First-principles data

- CrVO4-type InPO4 in Cmcm, neutral In vacancy, In-rich: r2SCAN formation enthalpy 10.00 eV
- Au₂In(110) slab in I4/mmm, terminated by Au₂In over Au₂In: r2SCAN surface energy per unit area 0.46 J m-2
- monoclinic HfMo₂O₈ in C2/c: r2SCAN ΔEf -2.55 eV/atom
- Ba₂(O₂)F₂(110) slab in C2/m, terminated by BaF over O, from the bulk band edges: r2SCAN electron affinity (EA) -0.61 eV
- SrSn₂Cl₆·5H₂O in C2/c, antimony-on-tin substitution (SbSn): r²SCAN+rVV10 with HSE06 band edges ZPL position for hole capture by a center of charge -1 2.49 eV, lattice relaxation energy for hole capture by the -1 charge state 1.36 eV, mean energy of the phonons coupled to hole capture by a centre of charge -1 31 meV, classical barrier for nonradiative hole capture in charge state -1 0.24 eV, PL peak position for radiative hole capture by the -1 charge state 1.14 eV, emission FWHM at room temperature for hole capture in charge state -1 0.66 eV
- Na₃Cd₂AsO₆ in C2/m, interstitial hydrogen (Hᵢ): r²SCAN with HSE06 band edges (remark: further charges may be stable) number of singly occupied orbitals in the +1 charge state 0.00, number of singly occupied orbitals in the 0 charge state 1
- rutile SnO₂, indium-antimony pair (InSn–SbSn): HSE06 binding energy of the complex (positive if bound) for In_Sn[0] + Sb_Sn[+] -> (In_Sn-Sb_Sn)[+] 0.26 eV, binding energy of the complex (positive if bound) for In_Sn[-] + Sb_Sn[+] -> (In_Sn-Sb_Sn)[0] 0.53 eV
- Ba₄ZrO₆(01-12) slab in R-3c, terminated by half a layer of Ba over O, from the bulk band edges: HSE06 electron affinity (EA) -0.90 eV
- BeZnSi₂P₄ in I-4, beryllium vacancy (VBe), in the growth regime where the defect forms most readily: r²SCAN with HSE06 band edges (remark: further charges may be stable) formation energy for EF in the middle of the band gap 1.90 eV
- Y₄PdGa₁₂(111) slab in Im-3m, terminated by 3 Ga over Y₄Ga₆: r2SCAN work function φ 4.13 eV
- Cu$_2$MgGeTe$_4$ in I$\bar{4}$2m, substitutional Nd on the Cu site, growth conditions most conducive to defect formation: r²SCAN+rVV10 with HSE06 band edges (remark: further charges may be stable) formation energy for EF in the middle of the band gap 2.74 eV
- MgInAlTe₄ in I-4, beryllium-on-aluminum substitution (BeAl), in the growth regime where the defect forms most readily: r²SCAN+rVV10 with HSE06 band edges defect formation energy of the 0 charge state for EF at the valence band edge 1.41 eV, defect formation energy of the -1 charge state for EF at the valence band edge 1.52 eV